Crystal	Space group	System	Theory	Remark	Result
Y₈As₄P₃S	#166	-	DFT (PBEsol)	-	average DOS within approximately ±0.4 eV of the Fermi level 0.174 states/eV per atom
InSnSb	#186	Mg_In center, 25% Mg-doped	DFT-LDA	-	average DOS within approximately ±0.4 eV of the Fermi level 0.363 states/eV per atom
PtSeTe	#12	neutral v_Se center, 36 atoms/cell	r2SCAN meta-GGA	-	average DOS within approximately ±0.4 eV of the Fermi level 0.346 states/eV per atom
Ba₃Pd₄Zn₄	#217	-	r²SCAN-L	-	average DOS within approximately ±0.4 eV of the Fermi level 0.562 states/eV per atom
Zr3PdZn2	P4/mmm	-	r²SCAN+rVV10	-	average DOS within approximately ±0.4 eV of the Fermi level 0.728 states/eV per atom
Cu11Sb3	Pm	-	DFT-LDA	-	average DOS within approximately ±0.4 eV of the Fermi level 0.243 states/eV per atom
V₆IrNi	#200	-	r2SCAN meta-GGA	-	average DOS within approximately ±0.4 eV of the Fermi level 0.953 states/eV per atom
TaB2	P-3m1	Cu substituting for Ta, 1 in 18	HSE06 hybrid DFT	-	average DOS within approximately ±0.4 eV of the Fermi level 0.243 states/eV per atom
AuCuSi₂	#10	neutral Si_Cu center, 32 atoms/cell	HSE06 hybrid DFT	-	average DOS within approximately ±0.4 eV of the Fermi level 0.174 states/eV per atom
Ru₃Ir	#156	-	DFT-LDA	doubtful: the k-mesh, or the interpolation on it, may be too coarse	average DOS within approximately ±0.4 eV of the Fermi level 0.832 states/eV per atom
L21 Co₂FeAl	-	Ge_Al center, sublattice concentration 1/8	HSEsol	doubtful	average DOS within approximately ±0.4 eV of the Fermi level 0.283 states/eV per atom; spin polarization near EF -5.71 %
Sn₂Si₂CGe₃	#35	P_C center (next to 4 Sn), 25% P-doped	DFT (PBEsol)	-	average DOS within approximately ±0.4 eV of the Fermi level 0.114 states/eV per atom
Ca₃CoIn₃Sn₂	#189	neutral Sn_Ca center, 27 atoms/cell	HSE06 hybrid DFT	-	average DOS within approximately ±0.4 eV of the Fermi level 0.216 states/eV per atom
Ti4AlC3	P63/mmc	-	HSE06 hybrid DFT	-	average DOS within approximately ±0.4 eV of the Fermi level 0.203 states/eV per atom
In6AlP3As4	Cm	neutral Al-on-As antisite (site 3 of 4), 42-atom cell	BEEF-vdW	-	average DOS within approximately ±0.4 eV of the Fermi level 0.426 states/eV per atom
Ca₂Ag₄Al₅	#69	neutral v_Ca center, 33 atoms/cell	DFT (PBEsol)	-	average DOS within approximately ±0.4 eV of the Fermi level 0.346 states/eV per atom
SnSi₅C₂Ge₄	#1	neutral v_Si center (site 4 of 5), 24 atoms/cell	DFT (PBEsol)	doubtful: it relaxed to a cell whose proportions differ from the given one's by over 8%	average DOS within approximately ±0.4 eV of the Fermi level 0.236 states/eV per atom
CaFe₂BiO₆	#146	Mn_Fe center (site 2 of 2), 25% Mn-doped	r²SCAN+rVV10	-	average DOS within approximately ±0.4 eV of the Fermi level 0.155 states/eV per atom; spin polarization near EF 30.15 %; M_tot per cell 17 Bohr magnetons; maximum atom-resolved spin moment 3.849 Bohr magnetons
Ba2Au3Sn4Ge	P-4m2	-	r²SCAN+rVV10+SOC	-	average DOS within approximately ±0.4 eV of the Fermi level 0.355 states/eV per atom
Zr₂AgAl	#123	-	r2SCAN meta-GGA	-	average DOS within approximately ±0.4 eV of the Fermi level 0.744 states/eV per atom
2H-tantalum diselenide	#194	Fe_Ta center, sublattice concentration 1/8	r²SCAN+rVV10	-	average DOS within approximately ±0.4 eV of the Fermi level 0.470 states/eV per atom; spin polarization near EF -10.42 %; M_tot per cell 0.804 Bohr magnetons; maximum atom-resolved spin moment 1.484 Bohr magnetons
Ta₂MoRh₉	#123	-	HSE03	-	average DOS within approximately ±0.4 eV of the Fermi level 0.476 states/eV per atom
Au₃Ag₁₂Cu	#123	Pd_Ag center (site 1 of 5), sublattice concentration 1/24	DFT (PBEsol)	-	average DOS within approximately ±0.4 eV of the Fermi level 0.307 states/eV per atom
MoRh₄	#139	-	vdW-DF-cx	-	average DOS within approximately ±0.4 eV of the Fermi level 1.149 states/eV per atom